According to DFT-PBE, rock-salt ScS [Fm-3m] has a compression modulus of 100 GPa.
At the DFT-PBEsol level, AlGaAsSb [P3m1] shows a compression modulus of 58 GPa.
In experiments on TiO2 (rutile, P42/mnm), the bulk modulus is 222 GPa (isothermal, K' fixed at 4, high-pressure compression). At the DFT-PBE level, TiO2 [Fd-3m] shows a compression modulus of 91 GPa.
In experiments on Te (P3221), the bulk modulus is 23 GPa (measurement temperature between 1 and 300 K). According to DFT-r2SCAN, trigonal Te [P3221] has a compression modulus of 17 GPa.